Calculated properties

r2SCAN+D3(BJ) predicts that an ultrathin sheet of HfPt₂S₆ [R3̄, No. 148] (1 monolayer) has a VBM depth below vacuum of 6.48 eV.
r2SCAN gives a SnGeTe₂(010) slab [Cm, No. 8] (t_film = 6.4 Å) a VBM depth below vacuum of 4.93 eV.
PBEsol predicts that a Sr₃SiO(001) slab [Pnma, No. 62] (t_film = 7.0 Å) has a VBM depth below vacuum of 1.98 eV.
r2SCAN predicts that a Cd₄ZnS₄Se(112̄0) slab [R3m, No. 160] (t_film = 8.2 Å) has a VBM depth below vacuum of 6.21 eV.
optB88-vdW predicts that an Ag₂CdSiS₃Te(010) slab [Cm, No. 8] (t_film = 15.7 Å) has a VBM depth below vacuum of 5.65 eV.
HSE03 predicts that an ultrathin sheet of ScInTe₃ [Cmc2₁, No. 36] (2-layer-thick film) has a VBM depth below vacuum of 5.53 eV.
SOGGA gives an ultrathin sheet of PtOF₂ a VBM depth below vacuum of 8.57 eV.
rVV10 predicts that an ultrathin sheet of Mn₃PtS₈ [R3̄m, No. 166] (1 monolayer) has a VBM depth below vacuum of 6.10 eV.